Task: estimate the r2SCAN result for the (110) surface of wurtzite-derived Mg<sub>2</sub>SbN<sub>3</sub> (Cmc2<sub>1</sub>) (MgSbN<sub>2</sub>-terminated, with MgN beneath, from the bulk band edges).
Answer: EA 3.72 eV

Q: What does HSE06 give for the (100) surface of orthorhombic KBaAsO<sub>4</sub> (Pnma) (terminated by Ba (out of BaO), with O (out of BaO), K, O, 2 O, As, As, 2 O, O, K, BaO, BaO and K beneath, from the bulk band edges)?
A: The EA is -0.51 eV.

Q: What does r2SCAN+rVV10 give for the (010) surface of monoclinic Sr<sub>3</sub>Si<sub>2</sub>As<sub>4</sub> (C2/c) (Sr-terminated, with SrAs<sub>2</sub> beneath, from the bulk band edges)?
A: The EA is 2.68 eV.

Task: estimate the HSE06 result for the (11-20) surface of hexagonal NaY<sub>3</sub>SiS<sub>7</sub> (P6<sub>3</sub>) (terminated by half a plane of Na<sub>2</sub>Si<sub>2</sub>S<sub>2</sub>, with 2 S beneath, from the bulk band edges).
Answer: EA 3.15 eV

Q: What does r2SCAN give for the (100) surface of monoclinic CuAs<sub>2</sub> (P2<sub>1</sub>/c) (Cu-terminated, with As beneath, from the bulk band edges)?
A: The EA is 3.70 eV.

Q: What does r2SCAN give for the (110) surface of cubic CsNbN<sub>2</sub> (Fd-3m) (terminated by half a plane of N, with CsNbN beneath, from the bulk band edges)?
A: The EA is 0.71 eV.

Q: What does r2SCAN give for the (001) surface of monoclinic Sr<sub>8</sub>RhSi<sub>2</sub>O<sub>14</sub> (C2) (SrO-terminated, with O beneath, from the bulk band edges)?
A: The EA is 2.85 eV.

Task: estimate the r2SCAN+rVV10 result for the (001) surface of orthorhombic Ba<sub>2</sub>In<sub>5</sub>P<sub>5</sub> (Pnma) (P-terminated, with In beneath, from the bulk band edges).
Answer: EA 4.03 eV

Task: estimate the HSE06 result for the (010) surface of orthorhombic RbAuSe (Cmcm) (Se-terminated, with Rb beneath, from the bulk band edges).
Answer: EA 2.14 eV

Task: estimate the HSE06 result for the (101) surface of orthorhombic Ca<sub>3</sub>As<sub>4</sub> (Fdd2) (As-terminated, with As and 2 Ca beneath, from the bulk band edges).
Answer: EA 3.13 eV

Task: estimate the HSE06 result for the (001) surface of trirutile-type nickel(II) antimonate (terminated by half a plane of NiO<sub>2</sub>, with SbO<sub>2</sub> beneath, from the bulk band edges).
Answer: EA 5.13 eV

Task: estimate the r2SCAN+U result for the (01-12) surface of CrWF6 (R-3) (ending in F over 2 F, from the bulk band edges).
Answer: EA 4.12 eV